Computed values

Q: What does PBEsol give for a neutral Nb monovacancy (VNb) (next to 12 Mn, 3 Nb and 1 Si) in Mn8 Nb3 Si1 (#156) (36 atoms per supercell)?
A: The density of states within about 0.4 eV of the Fermi level is 1.239 states/eV per atom, the net spin moment of the cell is 0.002 μB and the largest spin moment on one atom is 0.000 μB.

Task: estimate the PBEsol result for Bi1 In1 Mg14 (#187).
Answer: density of states within about 0.4 eV of the Fermi level 0.425 states/eV per atom

Q: What does r2SCAN give for Zr substituting for Al (Zr_Al) (site 1 of 2) in D022 VAl₃ (1 of 27 replaced) (remark: doubtful: the average over energy may be far from the value at the Fermi level itself, and can even change the other way)?
A: The density of states within about 0.4 eV of the Fermi level is 0.292 states/eV per atom.

Task: estimate the GFN1-xTB (tight binding) result for C3 Ge7 Si2 (#8).
Answer: density of states within about 0.4 eV of the Fermi level 0.069 states/eV per atom

Q: What does r2SCAN+D3(BJ)-ATM give for ScPtZn (Cmcm)?
A: The density of states within about 0.4 eV of the Fermi level is 0.455 states/eV per atom.

Q: What does PBEsol give for O substituting for N (ON) (site 4 of 7) in Hf4 N7 Ti1 Zr2 (#160) (x_O = 14.3%)?
A: The density of states within about 0.4 eV of the Fermi level is 0.344 states/eV per atom.

Task: estimate the PBEsol result for Cu substituting for Pt (CuPt) (site 3 of 5) in Pd3 Pt12 Ru1 (#123) (1 of 24 replaced).
Answer: density of states within about 0.4 eV of the Fermi level 1.418 states/eV per atom

Task: estimate the PBEsol result for Al1 Hf1 Rh1 (#62).
Answer: density of states within about 0.4 eV of the Fermi level 0.498 states/eV per atom, shear modulus (Hill average) 42.69 GPa, Young's modulus (Hill average) 117.7 GPa, Poisson's ratio (Hill average) 0.378, longitudinal speed of sound in a polycrystal 4.603 km/s and transverse speed of sound in a polycrystal 2.038 km/s